DFT results

Task: estimate the r2SCAN result for AlAuTi in F-43m (remark: without LO-TO splitting).
Answer: highest Γ-point phonon frequency 277 cm^-1

Q: What does r2SCAN+rVV10 give for AgSeO3 in C2/m (remark: without LO-TO splitting)?
A: The highest Γ-point phonon frequency is 802 cm^-1.

Q: What does r2SCAN give for MgCsH3 in R-3m (remark: without LO-TO splitting)?
A: The highest Γ-point phonon frequency is 1219 cm^-1.

Task: estimate the r2SCAN result for SnMgO3 in I4/mcm (remark: has imaginary modes; without LO-TO splitting).
Answer: highest Γ-point phonon frequency 878 cm^-1

Task: estimate the r2SCAN result for NiNa3H5 in Cmcm (remark: without LO-TO splitting).
Answer: highest Γ-point phonon frequency 1900 cm^-1

Task: estimate the PBEsol+U result for LTT NiLa2O4 (remark: without LO-TO splitting).
Answer: highest Γ-point phonon frequency 682 cm^-1

Task: estimate the r2SCAN+U result for NiTm2BaO5 in Pnma (remark: without LO-TO splitting).
Answer: highest Γ-point phonon frequency 620 cm^-1

Task: estimate the r2SCAN+rVV10 result for BiAgSr2S4 in P2/m (remark: has imaginary modes; without LO-TO splitting).
Answer: highest Γ-point phonon frequency 276 cm^-1

Q: What does r2SCAN give for Ga2AuAgS4 in I-4 (remark: has imaginary modes; without LO-TO splitting)?
A: The highest Γ-point phonon frequency is 357 cm^-1.

Q: What does r2SCAN+U give for FeTi2O2(PO4)2 in P21/c (remark: without LO-TO splitting)?
A: The highest Γ-point phonon frequency is 1140 cm^-1.

Task: estimate the r2SCAN result for HfCrCuS4 in Imma (remark: without LO-TO splitting).
Answer: highest Γ-point phonon frequency 396 cm^-1

Q: What does r2SCAN+U give for WTaCa2O6 in R3 (remark: without LO-TO splitting)?
A: The highest Γ-point phonon frequency is 806 cm^-1.